DFT results

Task: estimate the HSE06 result for interstitial H near the interface of SiO2 on relaxed Si0.5Ge0.5(001) (8.6 Å from interface 1 inside Si0.5Ge0.5, charge-dependent bonding: 2 Si at +1, 1 Si at -1) (remark: one site in one model; this method missed its lab check).
Answer: isotropic Si-29 hyperfine coupling of the atom with the most spin (charge state 0) -184.5 MHz